Computed values

r2SCAN+rVV10 run on CsNaHgSe2 in Cmme finished: electron effective mass along b = 0.27 m₀, m_e*[001] = 0.44 m₀, m_e*[100] = 0.59 m₀
r2SCAN+rVV10 run on Sb2TeSe2 in R-3m finished: m_e* (∥ ab) = 0.11 m₀, m_e*[001] = 0.25 m₀
r2SCAN+rVV10 run on RbPb2NpCl8 in Pmmm finished: m_e*[100] = 11 m₀, electron effective mass along b = 29 m₀
r2SCAN+rVV10 run on Y2NBr3 in C2/m finished: electron effective mass along b = 0.80 m₀, m_e* (14° from [100]) = 1.5 m₀, conduction-band effective mass at 14° from the normal to the (001) plane = 4.5 m₀
r2SCAN+rVV10 run on Li2GeAt4 in C2/m finished: electron effective mass along b = 0.13 m₀, m_e* (6° from [100]) = 0.28 m₀, conduction-band effective mass at 6° from the normal to the (001) plane = 0.62 m₀
r2SCAN+U run on Ca2VWO6 in I4/m finished: m_e* (∥ ab) = 2.8 m₀
r2SCAN+rVV10 run on C5H7N9 in Pc finished: m_e* at 3° from c = 3.3 m₀, electron effective mass along b = 5.9 m₀, electron eff. mass (3° off the (100) normal) = 24 m₀
r2SCAN run on TlFe2S3 in P21/m finished: electron effective mass along b = 6.1 m₀, m_e* at 10° from [101] = 8.7 m₀, m_e* at 10° from [10−1] = 20 m₀
r2SCAN run on Sr3SiP4 in Pnma finished: electron effective mass along b = 0.81 m₀, m_e*[100] = 1.7 m₀, m_e*[001] = 2.2 m₀
r2SCAN+rVV10 run on CsZn2Br5 in P21/m finished: m_e* (3° from [100]) = 0.34 m₀, conduction-band effective mass at 3° from the normal to the (001) plane = 0.43 m₀, electron effective mass along b = 0.44 m₀
r2SCAN+rVV10 run on C2H8N10O4 in P21/c finished: m_e* at 16° from [10−1] = 7.5 m₀, electron eff. mass (23° off the (100) normal) = 13 m₀, electron effective mass along b = 15 m₀
r2SCAN run on K2NbO3F in I4mm finished: m_e* (∥ ab) = 0.31 m₀
r2SCAN+rVV10 run on Tl2PbGeCl6 in C2/m finished: m_e* at 2° from c = 0.30 m₀, electron effective mass along b = 0.36 m₀, electron eff. mass (2° off the (100) normal) = 1.4 m₀
r2SCAN+U+rVV10 run on NaTiBr4 in P2/m finished: electron effective mass along b = 8.4 m₀, conduction-band effective mass at 17° from the normal to the (001) plane = 18 m₀, m_e* (17° from [100]) = 36 m₀
r2SCAN+rVV10 run on Ba2ZnSe3 in Pnma finished: electron effective mass along b = 0.25 m₀, m_e*[100] = 0.59 m₀, m_e*[001] = 1.4 m₀
r2SCAN+rVV10 run on C11H13CuN5O4 in P-1 finished: electron eff. mass (6° off the (100) normal) = 28 m₀
r2SCAN run on MgZnNI in Pnma finished: electron effective mass along b = 0.20 m₀, m_e*[001] = 0.27 m₀, m_e*[100] = 0.32 m₀
r2SCAN run on Ag2PdO2 in C2/m finished: electron effective mass along b = 0.53 m₀, m_e* at 27° from [101] = 0.65 m₀, m_e* at 12° from [10−1] = 1.6 m₀
r2SCAN+U+rVV10 run on SrMn2Cl6 in P-31m finished: m_e* (∥ ab) = 3.1 m₀
r2SCAN+rVV10 run on MgAs2S4 in C2/m finished: electron effective mass along b = 0.15 m₀, conduction-band effective mass at 8° from the normal to the (001) plane = 1.3 m₀, m_e* (8° from [100]) = 3.0 m₀
r2SCAN+rVV10 run on NaSb2 in C2/m finished: electron effective mass along b = 0.080 m₀, m_e* (⊥ bc) = 0.17 m₀, m_e*[001] = 1.1 m₀
r2SCAN run on Ga8O5(BO4)(BO3)3 in Cm finished: electron effective mass along b = 0.40 m₀, m_e* (7° from [100]) = 0.44 m₀, conduction-band effective mass at 7° from the normal to the (001) plane = 0.47 m₀
r2SCAN+rVV10 run on LiTlBr4 in I-4 finished: m_e* (∥ ab) = 0.49 m₀, m_e*[001] = 0.90 m₀
r2SCAN+U run on BaCoWO6 in C2 finished: electron effective mass along b = 10 m₀, electron eff. mass (3° off the (100) normal) = 10 m₀
r2SCAN run on AgTaO2F2 in P21/m finished: m_e* at 10° from [10−1] = 0.76 m₀, electron effective mass along b = 0.90 m₀, m_e* at 20° from [101] = 1.2 m₀
r2SCAN run on Tl4Zn3F10 in I4/mmm finished: m_e* (∥ ab) = 0.56 m₀, m_e*[001] = 2.6 m₀
r2SCAN+rVV10 run on CmSeI in Pmmn finished: m_e*[100] = 2.5 m₀, electron effective mass along b = 4.2 m₀, m_e*[001] = 44 m₀
r2SCAN run on SrAmO4 in Pbcm finished: m_e*[100] = 1.7 m₀, electron effective mass along b = 5.9 m₀, m_e*[001] = 7.8 m₀
r2SCAN+rVV10 run on LiInSnSe4 in I-4 finished: m_e* (∥ ab) = 0.24 m₀, m_e*[001] = 0.34 m₀
r2SCAN run on LuZn3As3 in P63/mmc finished: m_e* (∥ ab) = 0.24 m₀, m_e*[001] = 27 m₀
r2SCAN run on PbZnTi2O6 in C2/c finished: m_e* at 3° from c = 1.6 m₀, electron eff. mass (3° off the (100) normal) = 3.4 m₀, electron effective mass along b = 6.1 m₀
r2SCAN+rVV10 run on Sr5Ga2As6 in Pbam finished: m_e*[001] = 0.17 m₀, electron effective mass along b = 0.35 m₀, m_e*[100] = 1.2 m₀